crystal	system	functional	remark	⁷⁵As principal hyperfine coupling constant of smallest magnitude [MHz]	arsenic-75 hyperfine tensor eigenvalue with the middle absolute value [MHz]	arsenic-75 hyperfine tensor eigenvalue with the largest absolute value [MHz]
cubic gallium arsenide	vanadium dopant on a Ga site, charge -1, spin 3/2, about C3v symmetry, nucleus: As with 4 Ga at 2.44 to 2.45 Å, 6.31 Å from the atom with the most spin, mean of 3 alike	HSE06 hybrid DFT	the isotropic part lacks core polarization; in a test radical the isotropic part was over 25% off the all-electron value	13.2	13.3	16.0